Calculated properties

crystal  case  method  remark  net Sc growth per cycle (100 °C) [atoms/nm²]  net Sc growth per cycle (200 °C) [atoms/nm²]  net Sc growth per cycle (300 °C) [atoms/nm²]  net Sc growth per cycle (400 °C) [atoms/nm²]
thermal ALD of ScSi on Sc/Si-terminated ScSi(010) (axes c < a < b) from Sc(Me-amd)Cp2, then Si2Cl6, then H2  doses: 10 Pa for 2 s then 100 Pa for 10 s then 100 Pa for 10 s, with 5 s purges, Me-amd: N,N'-dimethylacetamidinate  a mean-field microkinetic model on RPBE//rev-vdW-DF2 (worse than guessing on published processes)  this model missed its lab check; the model has no silicide that is richer in Si; the precursor already loosens a ligand as it lands; the model has no sink for the precursor's carbon, so any that stays limits growth; some by-products' volatility is assumed; saturation is unsure, as dense layers rebuild the surface; no growth of ScSi; that may be false, as this functional puts deposition too far uphill  0.00  0.00  0.00  0.00